Compound	Symmetry	Case	Functional	Remark	Result
monoclinic ZrO2	P21/c	Cl on O's site next to Ta on Zr's site, charge -1, spin 1/2, on the O site with 3 Zr at a mean 2.09 Å, about C1 symmetry, nucleus: Cl with 1 Ta at 2.39 Å, 2 Zr at 2.45 to 2.60 Å and 3 O at 2.62 to 2.73 Å, part of the defect, 2.39 Å from the atom with the most spin	DD-PBE0 on HSE06 geometries	this charge is never the stable one; the isotropic part lacks core polarization	isotropic part of the ³⁵Cl hyperfine interaction 0.10 MHz; anisotropic ³⁵Cl hyperfine parameter b (A∥ = a + 2b) -0.86 MHz
amorphous 3:1:1 indium-gallium-zinc oxide	-	O atom (bonded to 2 In, 1 Ga and 1 Zn; to 1 In, 1 Ga and 1 Zn without the defect; 2.50 Å from the defect) at interstitial H (charge -1; as H on metal; nearest metals Ga at 1.8 Å, In at 1.9 Å, Zn at 3.0 Å, In at 3.4 Å and In at 3.4 Å)	r2SCAN	not checked against measurements; a learned potential made the glass; usually not the lowest form at this charge; without the cell's charged background, about 0.2 eV higher per unit of positive charge; with the core hole its sign may differ	initial-state ΔBE(O 1s) vs. the O mean in the defect-free film -0.04 eV; initial-state O 1s core-level binding energy shift relative to the same atom in the defect-free structure 0.05 eV
anatase-phase TiO₂ in which 1 Bi and 1 Ta replace Ti atoms in a cell of 16 formula units	-	lowest arrangement found, stress-free, space group P1, the ideal anatase cell's axes a ≤ b, single domain at 0 K and fixed strain	r2SCAN+rVV10 with PBEsol's Born charges and ε∞	this method missed its lab check; the cell is polar, so this may be a frozen ferroelectric's response	average static dielectric constant 42.7; static dielectric constant along a 44.4; static dielectric tensor component ε_bb 57.4; zero-frequency relative permittivity for E ∥ c 26.3
α-cristobalite SiO2(101) with 4.9 single silanols per nm²	-	band of the O-H stretch of hydrogen-bonded OH bonded to Si (one mode per cell) at the reacting site before the step Zn-O-H* + HfCl4 → Zn-O-HfCl3* + HCl (earlier: ZnMe2 binds at O-H and loses Me as CH4, then H2O replaces the grafted group's Me with OH, releasing CH4), 1.6 nm² cell	r2SCAN+rVV10	such values missed their lab check in r2SCAN+rVV10; rough for a hydrogen-bonded group	anharmonic wavenumber ν̃_anh (Morse approximation) 2655 cm-1
4H-SiC	P63mc	P on Si's site next to S on C's site, 4H polytype, charge +1, Cs symmetry, local vibrational mode: the highest of 3, mostly of atoms other than the defect's P, in a phonon gap	r2SCAN	its lab check passed, but had no case like this	change in harmonic vibrational frequency when carbon-13 replaces one carbon-12 atom 1.80 Å from the defect's phosphorus -19.2 cm-1
hydroxyl-terminated monoclinic HfO₂(-111) with 2.3 terminal and 2.3 bridged OH per nm²	-	band of the Hf-O stretch of OH bonded to Hf (mixed with the motion of the slab's own bonds; one mode per cell) at the reacting site before the step O-H* + Ru(EtCp)(dmpd) → O-Ru(EtCp)* + Hdmpd (dmpd = 2,4-dimethylpentadienyl), 1.3 nm² cell	r2SCAN+rVV10	such values missed their lab check in r2SCAN+rVV10; less sure, as it couples to atoms that were held	ω_harm 538 cm-1
bond scission SiCl₄* → SiCl₃* + Cl* on Ru/Si-terminated CsCl-structure RuSi(110) bearing 2.1 coadsorbed trimethylenemethane per nm²	-	0.97 nm² cell, tmm: trimethylenemethane	harmonic transition-state theory on RPBE//rev-vdW-DF2	may be too fast, as any rise to the separated fragments isn't counted; DFT didn't follow the whole path	log10 of the reactive sticking probability at 300 °C, assuming no blocking by the layer -16.4
cubic Y2O3	Ia-3	Si on Y's site next to interstitial O, charge -1, C1 symmetry, local vibrational mode: the highest of 5 found about its light atoms, mainly a stretch of Si-O	r2SCAN	its lab check passed, but had no case like this	²⁸Si→³⁰Si isotope shift of the harmonic frequency for the defect's Si atom -8.3 cm-1; ν_harm(¹⁸O) − ν_harm(¹⁶O) for isotopic substitution of the defect O -34.6 cm-1